First-principles data

Q: What does r2SCAN meta-GGA give for Co2NiGa3 (space group P4/mmm)?
A: The density of states within about 0.2 eV of the Fermi energy is 0.456 states/eV per atom.

Q: What does PET-OMat-S (machine-learned potential) give for WMo intermetallic (space group Cmm2) ((001) in-plane biaxial strain of +3%)?
A: The V/N is 16.5 Å³ per atom.

Task: estimate the MACE-MPA-0 (machine-learned potential) result for CoFe2Ni9 intermetallic (space group P4/mmm).
Answer: single-crystal elastic constant C44 136.1 GPa, ν_H 0.290, v_L (polycrystal) 6.364 km/s, S-wave velocity of the polycrystalline material 3.463 km/s and Debye temperature derived from elastic moduli 515.6 K

Q: What does HSE06 hybrid DFT give for YZnIn (space group P63/mmc)?
A: The calculated E_gap is 0.00 eV.